Computed values

We ran r²SCAN + spin-orbit coupling on electrons in ZnTe (P63mc) and found that its highest power factor over relaxation time (600 K) is 41 ×10¹⁰ W/(m K² s) and its highest power factor over relaxation time (900 K) is 74 ×10¹⁰ W/(m K² s).
When electrons in Zn4InGaO7 (P63/mmc) is calculated with HSE06 + spin-orbit coupling, the highest power factor over relaxation time (300 K) is 2.0 ×10¹⁰ W/(m K² s), the highest power factor over relaxation time (600 K) is 5.6 ×10¹⁰ W/(m K² s) and the highest power factor over relaxation time (900 K) is 9.8 ×10¹⁰ W/(m K² s).
We ran r²SCAN + spin-orbit coupling on CB electrons in BaMgS2 (Pmmn, No. 59) and found that its highest power factor over relaxation time (with a coefficient of at least 100 microvolt per K, 600 K) is 9.1 ×10¹⁰ W/(m K² s).
We ran HSE06 + spin-orbit coupling on valence-band holes in Ca2YNbO6 (P21/c, No. 14) and found that its highest power factor over relaxation time (600 K) is 27 ×10¹⁰ W/(m K² s) and its highest power factor over relaxation time (900 K) is 28 ×10¹⁰ W/(m K² s).
We ran HSE06 + spin-orbit coupling on valence-band holes in LiMg2RuH7 (P63/mmc, No. 194) (remark: The holes are so heavy that they may hop rather than move in bands, which the calculation assumes) and found that its highest power factor over relaxation time (300 K) is 12 ×10¹⁰ W/(m K² s), its highest power factor over relaxation time (600 K) is 15 ×10¹⁰ W/(m K² s) and its highest power factor over relaxation time (900 K) is 15 ×10¹⁰ W/(m K² s).
We ran HSE06 + spin-orbit coupling on CB electrons in Bi3AsTe6 (R3m, No. 160) and found that its highest power factor over relaxation time (with a coefficient of at least 100 microvolt per K, 300 K) is 2.0 ×10¹⁰ W/(m K² s) and its highest power factor over relaxation time (with a coefficient of at least 100 microvolt per K, 900 K) is 13 ×10¹⁰ W/(m K² s).
We ran r²SCAN + spin-orbit coupling on CB electrons in K3ScSi2O7 (P63/mmc, No. 194) and found that its highest power factor over relaxation time (900 K) is 16 ×10¹⁰ W/(m K² s).
When valence-band holes in RuSbAs (Pmn21, No. 31) is calculated with HSE06 + spin-orbit coupling, the highest power factor over relaxation time (with a coefficient of at least 100 microvolt per K, 300 K) is 33 ×10¹⁰ W/(m K² s).
We ran HSE06 + spin-orbit coupling on electrons in Sb2F7 (P21/m) and found that its highest power factor over relaxation time (900 K) is 17 ×10¹⁰ W/(m K² s).
We ran r²SCAN + spin-orbit coupling on valence-band holes in Ru2B3 (P63/mmc, No. 194) (remark: The undoped crystal's own electrons and holes change the coefficient by 10 μV/K or more up to 10²¹ per cm³ at 300 K, up to 10²¹ at 600 K and up to 10²¹ at 900 K, and the second set's often at heavier doping and lower temperature too. Those values hang on the overlap, and on giving electrons and holes the same relaxation time. r2SCAN can close a real gap) and found that its highest power factor over relaxation time (600 K) is 0.87 ×10¹⁰ W/(m K² s) and its highest power factor over relaxation time (900 K) is 1.7 ×10¹⁰ W/(m K² s).
We ran HSE06 + spin-orbit coupling on CB electrons in CuBe2GaS4 (I-42m, No. 121) and found that its highest power factor over relaxation time (with a coefficient of at least 100 microvolt per K, 300 K) is 11 ×10¹⁰ W/(m K² s).
We ran HSE06 + spin-orbit coupling on electrons in 10H-ZnS (P63mc) and found that its highest power factor over relaxation time (600 K) is 4.8 ×10¹⁰ W/(m K² s) and its highest power factor over relaxation time (900 K) is 8.7 ×10¹⁰ W/(m K² s).
We ran HSE06 + spin-orbit coupling on CB electrons in Ba3LaScS6 (R-3c, No. 167) and found that its highest power factor over relaxation time (900 K) is 34 ×10¹⁰ W/(m K² s).
We ran r²SCAN + spin-orbit coupling on valence-band holes in tungsten sulfoselenide (P-3m1, No. 164) (remark: The undoped crystal's own electrons and holes change the coefficient by 10 μV/K or more up to 10¹⁸ per cm³ at 600 K and up to 10¹⁹ at 900 K, and the second set's often at heavier doping and lower temperature too. Those values hang on the gap, and on giving electrons and holes the same relaxation time. r2SCAN usually makes a gap too narrow. HSE06 gives these bands a gap of 0.96 eV) and found that its highest power factor over relaxation time (300 K) is 5.3 ×10¹⁰ W/(m K² s), its highest power factor over relaxation time (600 K) is 13 ×10¹⁰ W/(m K² s) and its highest power factor over relaxation time (900 K) is 21 ×10¹⁰ W/(m K² s).
We ran r²SCAN + spin-orbit coupling on valence-band holes in Ca2BN2Cl (Pnma, No. 62) and found that its highest power factor over relaxation time (600 K) is 19 ×10¹⁰ W/(m K² s) and its highest power factor over relaxation time (900 K) is 19 ×10¹⁰ W/(m K² s).
When valence-band holes in Sb2O(SO4)(TeO3) (P-1, No. 2) is calculated with r²SCAN + spin-orbit coupling, the highest power factor over relaxation time (600 K) is 11 ×10¹⁰ W/(m K² s) and the highest power factor over relaxation time (900 K) is 13 ×10¹⁰ W/(m K² s).